Calculations on La$_3$TeS$_2$ (P$\bar{3}$m1) with DFT-PBEsol yield an elastic shear modulus of 36 GPa and a Young's modulus E of 94 GPa.

With DFT-r2SCAN, we obtain for strontium zirconate (SrZrO$_3$) (Cmcm) a total magnetic moment per atom of 0.0 μ_B/atom.

With DFT-r2SCAN, we obtain for Hf2Os3Al (R-3m) a total magnetic moment per atom of 0.2 μ_B/atom.

With r2SCAN+rVV10, we obtain for ordered Cd$_{0.25}$Zn$_{0.75}$Se (P$\bar{4}$3m) an elongation of the equilibrium crystal shape of 1, an equilibrium crystal shape (ECS) flatness of 1, a fraction of the Wulff shape covered by the predominant {hkl} family of 96 %, a mean surface energy of the equilibrium morphology of 0.53 J m-2, an energy of formation of a 5 nm nanocrystal of -0.687 eV per atom and an equilibrium crystal shape (ECS) sphericity Ψ of 0.916.

Calculations on 24R-silicon carbide(11$\bar{2}$0) surface (R3m) with band alignment in G0W0 (on r2SCAN's bands) yield an IP (G0W0) of 7.07 eV and a G0W0 electron affinity of the most stable surface of 4.10 eV. Measurements on SiC (6H, P63mc) find an electron affinity of 3.7 eV (300 K). Measurements on SiC (cubic, F-43m) find an ionisation energy of 7 eV (photoemission threshold).

Calculations on ordered PbZr$_{0.8}$Ti$_{0.2}$O$_3$(010) surface (Cm) with r2SCAN+rVV10 (remark: about 0.9 eV more on a face of like energy) yield a semilocal EA of 2.45 eV and a VBM depth below vacuum (semi-local functional) of 5.71 eV.

With DFT-HSE06, we obtain for SrNdAlO4 (I4mm) a crystal density of 6.24 g/cc and a formation energy with respect to competing phases of 0 meV atom⁻¹.

Calculations on SrAg$_2$GeSe$_4$(001) surface (I222) with r2SCAN+rVV10 yield a specific surface energy of 0.5 J m-2.